First-principles data

HISS predicts that interstitial H near the interface of amorphous SiO2 on amorphous InGaZnO4 (model 2) (5.1 Å into the amorphous InGaZnO4 from interface 2, bonded to 1 O at charge +1, bonded to 1 Ga at charge -1) (remark: one site in one model; shallow levels aren't counted) has a q for E_VBM ≤ E_F ≤ E_CBM in a-InGaZnO4 of 1 e.